Calculated properties

Os/Co2/Pt2; DFT-PBEsol; strain energy of magnet and cap: 1.42 J/m²
Os/Co3/Pt1/Cu2 stack under −0.8% strain; DFT-PBEsol; strain energy of magnet and cap: 2.32 J/m²
Rh/Ni1/Co3/Ir2/Cu1 multilayer under −1.5% strain; DFT-PBEsol; strain energy of magnet and cap: 1.90 J/m²
Os/Co2/Re1 stack under −0.8% strain; DFT-PBEsol; strain energy of magnet and cap: 1.29 J/m²
Os/Co4/Zn2 stack under −2.5% strain; DFT-PBEsol; strain energy of magnet and cap: 1.88 J/m²
Os/Co4/Ag1 stack under −2.5% strain; DFT-PBEsol; strain energy of magnet and cap: 2.24 J/m²
Pt/Co3/Pt1/Cu2 stack under −2% strain; DFT-PBEsol; strain energy of magnet and cap: 2.39 J/m²
Cu (substrate)/Co1/Ni3/Co1/Rh1/Zn1 heterostructure strained by +2%; DFT-PBEsol; strain energy of magnet and cap: 1.18 J/m²
Ru/Co3/Ir1/Cu3 at −1.5% strain; DFT-PBEsol; strain energy of magnet and cap: 1.72 J/m²
Co2 film on platinum with a capping layer of Ag3; DFT-PBEsol; strain energy of magnet and cap: 1.80 J/m²
Pt/Co3/Ag1 at −0.8% strain; DFT-PBEsol; strain energy of magnet and cap: 2.33 J/m²
Ru/Co2/Rh1 at +0.5% strain; DFT-PBEsol; strain energy of magnet and cap: 1.23 J/m²
Pt/Co2/Ir1/Au1 stack under −2.5% strain; DFT-PBEsol; strain energy of magnet and cap: 1.49 J/m²
Rh/Co2/Re1/Ag1 at +0.5% strain; DFT-PBEsol; strain energy of magnet and cap: 1.49 J/m²